DFT results

We ran r2SCAN+rVV10 on a neutral missing lead atom in Pb3Zr5As (space group P63/mcm, hexagonal) (36 atoms/cell) and found that its density of states within about 0.4 eV of the Fermi level is 0.592 states/eV per atom.
When PdBaAsO5 (space group C2/c, monoclinic) is calculated with DFT-r2SCAN, the lattice constant a is 7.555 Å, the lattice constant b is 9.644 Å and the lattice constant c is 6.962 Å.